First-principles data

- Hf2Pd3Ag (P4mm), +0.5% uniaxial strain along [001]: PET-OMat-S (machine-learned potential) cell volume per atom 17.6 Å³/atom
- Si5C3Ge2 (I-4m2), +0.8% biaxial strain in the (001) plane: HISS cell volume per atom 13.9 Å³/atom